First-principles data

In the lab, PbTe (Fm-3m) shows a band gap of 0.31 eV (direct). With hybrid DFT (HSE06), we obtain for B1 lead telluride a calculated band gap Eg of 1.2 eV.
Measurements on KI (rocksalt, Fm-3m) at ambient pressure find a band gap of 6.0 eV. Calculations on NaCl-type potassium iodide (under 1 GPa pressure) with GW (G₀W₀@PBE) yield a calculated band gap Eg of 6.2 eV.
With DFT (LDA), we obtain for cubic antiperovskite Ca3NSb a calculated band gap Eg of 0.2 eV.
Measurements on unstrained LiZnP (F-43m) find a band gap of 2.04 eV (direct). Calculations on lithium zinc phosphide (LiZnP) (F-43m) (uniaxial [001] strain of -1.5%) with GW (G₀W₀@PBEsol) yield a calculated band gap Eg of 1.6 eV.
Measurements on BaF2 (Fm-3m) at ambient pressure find a band gap of 10.6 eV. Calculations on cubic BaF2 (Fm-3m) (at 6 GPa) with DFT (PBEsol) yield a calculated band gap Eg of 7.1 eV.
Calculations on orthorhombic silicon disulfide (ε_biax = +1.2% in the (100) plane) with PBE+D3(BJ) yield a calculated band gap Eg of 2.6 eV.
With PBE+rVV10L, we obtain for γ-CuTi-type AgTi a calculated band gap Eg of 0.0 eV.
In experiments on Mg2GeO4 (spinel, Fd-3m), the optical gap is 5.1 eV (film, spectroscopic ellipsometry). Calculations on Mg2GeO4 (Fd-3m) (+2.25% biaxial strain in the (001) plane) with HSE06@PBE yield a calculated band gap Eg of 4.9 eV.
Calculations on Cd2HgS3 (cadmium mercury sulfide) (P3m1) with HSE06@PBE yield a calculated band gap Eg of 1.3 eV.
With DFT (r2SCAN), we obtain for Ag2InGe (silver indium germanide) (P4/mmm) a calculated band gap Eg of 0.0 eV.
In experiments on Al0.5In0.5N (alloy, wurtzite, P63mc), the optical gap is 2.56 eV (film, sputtered on sapphire, degenerate n-type 10^20-10^21 cm-3, Burstein-Moss shifted). With DFT (PBE), we obtain for InAlN2 (P3m1) a calculated band gap Eg of 0.7 eV.
With DFT (PBEsol), we obtain for ordered In0.25Al0.75P (P-4m2) a calculated band gap Eg of 1.4 eV.
With PBE0, we obtain for lithium arsenide (Li3As) (Fm-3m) a calculated band gap Eg of 2.5 eV.
As measured, BN (hexagonal, P63/mmc) has a band gap of 5.95 eV (single crystal, direct, estimated from experiment). With HSE06@PBE, we obtain for w-boron nitride a calculated band gap Eg of 6.6 eV.
With DFT (PBEsol), we obtain for calcite-type scandium borate a calculated band gap Eg of 4.2 eV.
With HSE06@PBE, we obtain for ordered Cs0.5Rb0.5O3Br (R3m) a calculated band gap Eg of 5.4 eV.
Calculations on ordered Ta0.5Nb0.5Si2 (P4/mmm) with DFT (PBEsol) yield a calculated band gap Eg of 0.0 eV.
In experiments on unstrained TiB2 (P6/mmm), the band gap is 0 eV (a metal, no gap). With DFT (r2SCAN), we obtain for TiB2 (P6/mmm) (on the lattice of MgB2) a calculated band gap Eg of 0.0 eV.
Calculations on ordered Sc0.5Ga0.5N (R-3m) (under 4 GPa pressure) with HSE03 yield a calculated band gap Eg of 2.4 eV.
Calculations on intermetallic RbIn (Fd-3m) with DFT (PBEsol) yield a calculated band gap Eg of 0.0 eV.
Calculations on GaAl2As3 (gallium aluminum arsenide) (I-4m2) with HSE06@PBE yield a calculated band gap Eg of 2.0 eV.
In experiments on ZrO2 (P21/c), the band gap is 5.83 eV (monoclinic, direct). Calculations on monoclinic zirconia with DFT (PBE) yield a calculated band gap Eg of 3.6 eV.
With DFT (PBE), we obtain for AlBP2 (P3m1) a calculated band gap Eg of 0.5 eV.
Measurements on SiC (F-43m) find a band gap of 2.3 eV (3C, indirect). Calculations on 3C-silicon carbide (F-43m) with DFT (PBEsol) yield a calculated band gap Eg of 1.2 eV.